Simulation summary

At the r2SCAN+SOC level, SrPbP (strontium lead phosphide) (P4/nmm, no. 129) (4.5 GPa) shows a density of electronic states g(E) within roughly 0.2 eV on either side of the Fermi level of 0.260 states/eV per atom.
At the GFN1-xTB (tight binding) level, InAl3P4 (indium aluminum phosphide) (Pmm2, no. 25) shows a V/N of 22.7 Å^3/atom.
According to HSE, MnFe2Si (manganese iron silicide) (Fm-3m, no. 225) (uniaxial strain ε = +0.75% along [001]) (remark: doubtful) has a frequency of the lowest Γ-point optical mode (negative values denote imaginary frequencies) of -440.1 cm⁻¹.
According to GGA-PBEsol, LiBiH6 (lithium bismuth hydride) (P312, no. 149) (remark: without LO-TO splitting) has a highest-frequency Γ mode without LO–TO splitting of 1425 cm⁻¹.
At the LC-ωPBE level, RbCsHCl (R3m, no. 160) (+1.6% (0001) biaxial strain) shows a V/N of 35.7 Å^3/atom.
At the PET-OMAD-S (machine-learned potential) level, Na2Cs4PAs (P-6m2, no. 187) shows an enthalpy of formation of -0.30 eV per atom.
According to r²SCAN, MgCdZnTe3 (magnesium cadmium zinc telluride) (P1, no. 1) has an incompressibility of 42 GPa.
At the PBEsol+DMFT level, intermetallic WMoRhAl9 (P312, no. 149) shows a largest lasting magnetic moment of any d shell in the paramagnetic regime of 0.146 μ_B, a largest equal-time local magnetic moment of any d shell of 1.773 μ_B and a ratio of the quasiparticle effective mass to the band mass of 1.065.
At the r2SCAN+D3(BJ) level, InSbS3 (C2/m, no. 12) (+1% (100) biaxial strain) shows a cell length a of 18.78 Å, a b of 4.023 Å, a unit-cell edge length c of 6.528 Å, a mass density of 4.487 g/cm³, an avg. NN distance r_NN of 2.541 Å and a d_min(In–first shell) of 2.549 Å.
At the GGA-PBEsol level, CsLi2P (cesium lithium phosphide) (Pmmn, no. 59) shows a mass density of 3.048 g/cm³, an avg. NN distance r_NN of 2.750 Å, a cell length a of 4.339 Å, a b of 6.802 Å, a unit-cell edge length c of 6.563 Å and a mean bond length between the P site and its 6 nearest neighbours of 2.528 Å.
At the LDA level, ZrSn2Se6 (C2/m) shows a V/N of 24.5 Å^3/atom.
At the HSE level, intermetallic AgLuZn (P-62m, no. 189) (remark: doubtful) shows a density of electronic states g(E) within roughly 0.2 eV on either side of the Fermi level of 0.479 states/eV per atom.
At the PET-MAD-S 1.6+D3(BJ) (machine-learned potential) level, Cs3At2IBr3Cl3 (Cm, no. 8) shows a V/N of 38.3 Å^3/atom.
At the SevenNet-l3i5 (machine-learned potential) level, intermetallic Ti2IrAl2 (P-1, no. 2) (remark: doubtful: it relaxed to a cell whose proportions differ from the given one's by over 8%) shows a V/N of 15.1 Å^3/atom.
According to GGA-PBEsol, intermetallic NbPtZn (Cmcm, no. 63) has a density of electronic states g(E) within roughly 0.2 eV on either side of the Fermi level of 0.594 states/eV per atom, a VRH shear modulus G of 44.65 GPa, a VRH Young's modulus of 124.6 GPa, an intraband plasma frequency ω_p (isotropic average) of 4.045 eV, a ρ × λ (directional average) of 13.37 10⁻¹⁶ Ω m² and a VRH Poisson's ratio of 0.396.
At the PET-OMat-S (machine-learned potential) level, Pb2Zn2S3Se (P3m1) (remark: without LO-TO splitting) shows a highest-frequency Γ mode without LO–TO splitting of 298 cm⁻¹.
At the r²SCAN level, Be2ZnCd3Te6 (beryllium zinc cadmium telluride) (P1, no. 1) shows a V/N of 29.3 Å^3/atom.
At the LDA level, InAl2NAs2 (Cm) (at 12 GPa) shows a V/N of 16.9 Å^3/atom.
According to r2SCAN0, Rb2GeF2Cl4 (C2/m, no. 12) has a V/N of 25.3 Å^3/atom.
According to GGA-PBEsol, intermetallic Cu3Ni (Fm-3m, no. 225) has an enthalpy of formation of 0.04 eV per atom.
At the vdW-DF-cx level, Al3P2N (P-4m2, no. 115) shows a V/N of 16.8 Å^3/atom.
According to GGA-PBEsol, intermetallic MoV2 (I41/amd, no. 141) has a density of electronic states g(E) within roughly 0.4 eV on either side of the Fermi level of 0.842 states/eV per atom and a frequency of the highest optical mode at Γ in the computed cell of 447.1 cm⁻¹.
At the OFR2 level, intermetallic SrBa2Zn2Ga2 (R-3m, no. 166) (remark: doubtful: it includes the strain energy of another functional's geometry) shows an enthalpy of formation of -0.35 eV per atom.
According to HSE, RbCsGeCl4 (I4mm, no. 107) has a cell length a of 5.266 Å, a unit-cell edge length c of 16.98 Å, a mass density of 3.052 g/cm³, an avg. NN distance r_NN of 2.847 Å, a d_min(Ge–first shell) of 2.509 Å and a longest center-to-vertex distance in the Ge coordination polyhedron of 2.894 Å.
According to HSEsol+SOC, Ga2GeTe (I-42d, no. 122) has a calculated band gap E_g of 0.92 eV.
According to r2SCAN+SOC, intermetallic Nb2In (I4/mmm, no. 139) has a density of electronic states g(E) within roughly 0.2 eV on either side of the Fermi level of 0.752 states/eV per atom and a mean Fermi velocity ⟨v_F⟩ of 3.673 10⁵ m/s.
According to LDA, Sc4As3S (Cmmm, no. 65) has a V/N of 18.6 Å^3/atom.
At the r²SCAN level, Hg4CdSSeTe3 (Cm, no. 8) shows a V/N of 32.0 Å^3/atom.
According to GGA-PBEsol, MgV2S4 (C2/m) has a V/N of 16.0 Å^3/atom.
According to r²SCAN, intermetallic Sr2Ni2In5Sn (C2, no. 5) has an enthalpy of formation of -0.41 eV per atom.
According to GGA-PBEsol, Ca5NbO6 (calcium niobium oxide) (C2/m, no. 12) has an enthalpy of formation of -2.72 eV per atom.
According to GGA-PBEsol, Zr3Ge2Sn (P3m1, no. 156) has a density of electronic states g(E) within roughly 0.4 eV on either side of the Fermi level of 0.704 states/eV per atom.